Calculated properties

crystal	space group	system	theory	result
α-Al<sub>2</sub>O<sub>3</sub>	R-3c, #167	Ca<sub>Al</sub>–Ge<sub>Al</sub> pair, charge +1, spin 1/2, about C1 symmetry, nucleus: Ge with 6 O at 1.88 to 1.92 Å, part of the defect, 5.3 Å from the atom with the most spin	HSE06 hybrid DFT	⁷³Ge NQCC (eQV_zz/h) -4.23 MHz; electric field gradient asymmetry parameter 0.61; integrated spin magnetization in the atom's Voronoi volume 0.000 electrons
rutile GeO<sub>2</sub>	-	Ni<sub>Ge</sub> center, charge -1, spin 1/2, about D2h symmetry, nucleus: Ge with 6 O at 1.87 to 1.94 Å, 3.4 Å from the atom with the most spin, mean of 4 alike	r²SCAN on HSE06 geometries	⁷³Ge NQCC (eQV_zz/h) 13.6 MHz; integrated spin magnetization in the atom's Voronoi volume 0.001 electrons
wurtzite GaN	P63mc	Fe on Ga's site next to Ge on Ga's site, charge 0, spin 2, about C1 symmetry, nucleus: Ge with 4 N at 1.83 to 1.89 Å, part of the defect, 3.22 Å from the atom with the most spin	PBEsol on HSE06 geometries	⁷³Ge NQCC (eQV_zz/h) 16.8 MHz; integrated spin magnetization in the atom's Voronoi volume 0.005 electrons